Calculations on magnesium cadmium zinc sulfide (Mg2CdZnS4) [P3m1, #156] with SevenNet-0+D3(BJ) (machine-learned potential) yield a bulk elastic modulus of 62 GPa.
With PET-OMAD-S (machine-learned potential), we obtain for S2SeTeZn4 [Pm, #6] a bulk elastic modulus of 63 GPa.
With GFN1-xTB (tight binding), we obtain for B2PN [Cm] a bulk elastic modulus of 231 GPa.
With PET-OMAD-S (machine-learned potential), we obtain for Ge3Si2Sn [Pmn2_1, #31] a bulk elastic modulus of 65 GPa.
With MACE-MPA-0 (machine-learned potential), we obtain for Ni3In2Bi2 [C2/m] a bulk elastic modulus of 62 GPa.
With MACE-MPA-0 (machine-learned potential), we obtain for the Ni-Al compound NiAl7 [I4/mmm, #139] a bulk elastic modulus of 98 GPa.
With MACE-MPA-0 (machine-learned potential), we obtain for the Nb-Sn-Pb compound Nb6SnPb [Pm-3, #200] a bulk elastic modulus of 135 GPa.
Calculations on GeSi2Sn [Pmm2, #25] with GFN1-xTB (tight binding) yield a bulk elastic modulus of 77 GPa.
With SevenNet-l3i5 (machine-learned potential), we obtain for GeSeSnTe [R3m, #160] a bulk elastic modulus of 34 GPa.
With DFT (r2SCAN), we obtain for the Al-Cu compound Al3Cu [Pm-3m, #221] a bulk elastic modulus of 106 GPa.
Calculations on lithium tantalum niobium oxide (Li2TaNbO6) [R3, #146] with PET-MAD-S 1.6 (machine-learned potential) yield a bulk elastic modulus of 117 GPa.
With PET-OMAD-S (machine-learned potential), we obtain for AuCu2Sn [Cmcm] a bulk elastic modulus of 107 GPa.